{"formula": "clean GaN(10-10) slab", "case": "F atom (bonded to Mo, and to Ga of the surface; F-Mo 2.11 Å, F-surface Ga 2.04 Å; one of 2 alike) of intact adsorbed MoF6, θ = 1.01 nm⁻²", "xc": "r2SCAN on r2SCAN+rVV10 geometries", "Bader charge on F in the ground state [e]": -0.71, "Q_Bader of F (final state, incl. core-hole charge) [e]": -0.03, "screening electrons gained by the adsorbate with the core hole (Bader count, which overstates charge transfer)": 0.26}
{"formula": "fluorinated monoclinic HfO2(001), with 7.6 bridging F per nm²", "case": "F atom (bonded to Mo, and to Hf of the surface; one of 3 alike) of intact adsorbed MoF6, coverage 0.95 per nm²", "xc": "r2SCAN on r2SCAN+rVV10 geometries", "remark": "one of several forms of this termination; the surface is metastable, as it has a lower form; partly dissociated, with a bond stretched by over 18%; at best metastable, as a reacted form is lower", "Bader charge on F in the ground state [e]": -0.68, "Q_Bader of F (final state, incl. core-hole charge) [e]": 0.00, "screening electrons gained by the adsorbate with the core hole (Bader count, which overstates charge transfer)": 0.20, "range of initial-state F 1s core-level shifts among like atoms (max − min) [eV]": 0.50}
{"formula": "hydroxylated hexagonal La2O3(0001) (10.0 OH/nm²)", "case": "F atom (in F5W; bonded to W, and to 2 La of the surface) of the adsorbed product of the step O-H* + WF6 → O-WF5* + HF, θ = 0.83 nm⁻²", "xc": "r2SCAN on r2SCAN+rVV10 geometries", "remark": "one of several forms of this termination; the surface is metastable, as it has a lower form; the product may have lower forms", "Bader charge on F in the ground state [e]": -0.76}
{"formula": "F–Si(100)(2×1) with one Si–F bond per dimer atom", "case": "F atom (in C5H2F6O2; bonded to C; F-C 1.34 Å; one of 3 alike) of reacted hexafluoroacetylacetone (enol) (inserted into a surface Si-Si bond), θ = 0.85 nm⁻²", "xc": "r2SCAN on r2SCAN+rVV10 geometries", "remark": "other products may be lower", "Bader charge on F in the ground state [e]": -0.65, "Q_Bader of F (final state, incl. core-hole charge) [e]": 0.08, "screening electrons gained by the adsorbate with the core hole (Bader count, which overstates charge transfer)": 0.11, "range of initial-state F 1s core-level shifts among like atoms (max − min) [eV]": 0.16}
{"formula": "orthorhombic Hf0.5Zr0.5O2 between W(001) electrodes with 6.0 more O per nm²", "case": "added F atom (bonded to 2 Zr at 2.09 to 2.10 Å with an angle of 142°; 2.5 Å into the orthorhombic Hf0.5Zr0.5O2 from the electrode's outer plane that the polarization points towards) at interstitial F (2.5 Å into the orthorhombic Hf0.5Zr0.5O2 from the electrode's outer plane that the polarization points towards) in a stack", "xc": "DFT (r2SCAN)", "remark": "one small model of the interface; the stack has a lower, rebuilt form; includes a wider rearrangement of the stack", "Bader charge on F in the ground state [e]": -0.80, "on-site electron population difference, core-hole state minus ground state, in bands within ~1 eV of E_F": 0.00}